Simulation summary

formula & space group & theory & m_h (∥ ab) [m_0] & m_h* along c [m_0] \\
\hline
HgGaAlS4 & I-4, no. 82 & r2SCAN meta-GGA & 1.7 & 1.7 \\